Formula, Symmetry, Functional, K_0 [GPa]
NiCu5Al4, "Cm, monoclinic", PET-OMat-S (machine-learned potential), 120
PtAl2In2Ga, "P-4m2, tetragonal", MACE-MPA-0 (machine-learned potential), 69